Relaxed structures from a DFT study of an extra F atom in amorphous Ir45Ta55

They can include metastable forms, forms that only their symmetry keeps from distorting, and reference structures, such as a clean host or a free molecule. Many lattices were held, and may come from another functional. Learned potentials proposed many of the starting structures, and made any amorphous part.

A cell of the glass with one added F atom (1 F, 45 Ir and 55 Ta atoms), relaxed in r2SCAN:
101
Lattice="11.9287 0.1536 0.0631 0.1543 11.9629 -0.0994 0.0635 -0.0999 11.8183" pbc="T T T"
Ta 11.263 7.705 0.024
Ir 10.806 10.312 0.184
Ir 7.072 2.369 0.362
Ta 11.505 0.85 0.559
Ta 4.349 1.925 0.829
Ir 8.963 6.872 0.765
Ta 1.579 2.517 0.988
Ta 4.768 10.195 1.013
Ir 10.915 3.424 1.202
Ir 1.164 5.289 1.164
Ta 3.577 7.315 1.206
Ir 6.288 7.755 1.161
Ta 8.349 9.604 1.209
Ir 6.854 11.792 1.453
Ir 2.625 11.893 1.636
Ir 1.129 7.991 1.729
Ta 6.539 4.775 1.905
Ta 3.519 4.422 2.036
Ta 8.768 2.146 2.194
Ta 0.566 10.446 2.181
Ir 9.885 11.718 2.42
Ir 10.418 8.788 2.549
Ir 9.005 4.832 2.756
Ir 5.776 2.312 2.89
Ta 11.186 6.317 2.888
Ir 3.15 9.414 2.918
Ir 0.164 1.245 3.102
Ta 8.168 7.41 3.15
Ir 6.42 9.594 3.332
Ta 0.626 3.798 3.461
Ta 5.159 7.051 3.512
Ta 4.88 11.776 3.451
Ta 3.015 2.1 3.551
Ta 2.346 6.449 3.675
Ir 7.371 0.334 4.142
Ta 2.201 11.532 4.41
Ta 5.008 4.266 4.481
Ta 0.571 8.479 4.453
Ta 9.04 10.123 4.526
Ir 7.821 2.979 4.567
Ir 11.622 11.114 4.714
Ir 7.225 5.63 4.801
Ta 9.882 1.303 4.984
Ta 9.749 4.546 5.205
Ir 10.03 7.717 5.166
Ta 4.137 9.1 5.223
Ir 2.411 4.459 5.371
Ta 6.943 8.111 5.61
Ta 5.314 1.713 5.696
Ir 11.732 2.987 5.818
Ta 11.987 5.987 5.788
Ir 2.462 1.884 6.047
Ta 6.641 10.93 6.035
Ir 4.044 11.466 6.278
Ir 1.704 9.878 6.358
Ta 4.543 6.193 6.504
Ir 2.01 7.116 6.457
Ir 7.777 1.408 6.833
Ta 6.936 4.004 6.867
Ir 10.027 11.506 6.907
Ta 0.461 0.425 6.957
Ir 4.291 3.653 7.33
F 4.363 8.423 7.319
Ir 8.642 9.169 7.259
Ta 11.318 9.193 7.27
Ta 9.389 6.657 7.474
Ta 1.451 3.734 7.822
Ir 10.878 4.59 7.924
Ir 6.84 6.843 7.919
Ta 10.084 2.108 7.959
Ir 5.646 0.268 8.276
Ta 3.207 1.245 8.446
Ta 6.033 9.272 8.391
Ta 2.6 8.659 8.575
Ta 0.271 6.661 8.726
Ir 3.063 5.89 8.765
Ta 8.222 11.394 8.751
Ir 1.704 11.152 8.873
Ir 8.173 4.614 9.086
Ta 5.488 4.904 9.294
Ta 7.423 2.279 9.414
Ta 11.08 11.508 9.453
Ta 0.584 1.805 9.685
Ir 0.248 8.944 9.78
Ta 9.271 8.925 9.899
Ir 4.199 10.476 9.911
Ir 10.012 6.208 10.04
Ir 4.925 2.436 10.075
Ta 2.736 3.789 10.513
Ir 9.821 2.091 10.613
Ta 7.363 6.837 10.578
Ta 4.656 7.911 10.62
Ta 5.92 0.098 10.821
Ta 11.862 4.526 10.883
Ta 2.012 6.76 10.914
Ir 6.888 9.604 10.891
Ir 2.587 0.748 11.005
Ta 2.207 9.83 11.478
Ta 8.896 11.926 11.464
Ta 8.819 4.276 11.766
Ir 5.096 5.331 11.793
